With r2SCAN, we obtain for Hf3O13Pb4Te (R3m) a calculated density of 9.22 g/cc, an E_compound − E_competing phases of -11 meV atom⁻¹ and a cohesive energy of 5.68 eV atom⁻¹. With r2SCAN, we obtain for the (001) surface plane of kyanite (Al2O5Si) an ionisation energy of 7.5 eV.